Calculated properties

compound; space group; case; theory; remark; result
Al2GaB3N6; P31m; -; r²SCAN; -; formation energy -1.0 eV/atom
LaScPt2; P4/mmm; -; GGA-PBEsol; -; density of states within about 0.4 eV of the Fermi level 0.788 states/eV per atom
ordered ZnGe0.5Si0.5N2; I-42m; neutral Si antisite on the Ge site (Si_Ge), 40-atom cell; B1WC; -; "calculated widest gap near the Fermi level 3.214 eV; calculated gap between filled and empty levels 3.214 eV"
TiMnGa4; P4/mmm; Nb-on-Ti substitution (Nb_Ti), 1 in 4; HSE; -; density of states within about 0.4 eV of the Fermi level 0.186 states/eV per atom
VCrIrSi; F-43m; -; MS2; -; density of states within about 0.4 eV of the Fermi level 0.358 states/eV per atom
SrAu3Sn2; P-1; neutral missing Au atom (V_Au) (12-fold site), 24-atom cell; r²SCAN; -; "mean outward shift of the defect site's first shell of neighbours -0.054 Å; largest shift of a host atom 0.243 Å"
YPo; Fm-3m; -; TM; -; "density of states within about 0.2 eV of the Fermi level 0.697 states/eV per atom; mean Fermi velocity 6.687 10⁵ m/s"
La8Rh5Ag; I-4; -; GGA-PBEsol; -; density of states within about 0.4 eV of the Fermi level 0.627 states/eV per atom
A-type Ho2O3; -; -; TASK; not the ground state; magnetic moment 1.6 μB/atom
ZrMoGe; Pnma; (001) surface, 8.3 Å film; HSE; -; work function 4.2 eV
ordered Cd0.125Zn0.875S; Pm; Al-on-Zn substitution (Al_Zn) (site 4 of 7), 1 in 14; DFT-LDA; doubtful: it includes the strain energy of another functional's geometry; substitution energy 1.0 eV
Ba2Pt4Ga3Sb; C222; neutral missing Ga atom (V_Ga) (4-fold site), 30-atom cell; rMS-RPBEl; -; density of states within about 0.4 eV of the Fermi level 0.464 states/eV per atom
HgI2; -; 2D slab; BEEF-vdW; -; electron affinity 4.7 eV
ZnAl; P4/nmm; (100)-oriented surface, 7.0 Å film; GGA-PBEsol; -; work function 4.0 eV
ordered CoGa0.8Al0.2; P4/mmm; (110)-oriented surface, 4.0 Å film; HSEsol; -; calculated band gap 0.0 eV
ScHfCuGa; F-43m; neutral Ga antisite on the Sc site (Ga_Sc), 32-atom cell, from the pure elements; GGA-PBEsol; -; formation energy 0.7 eV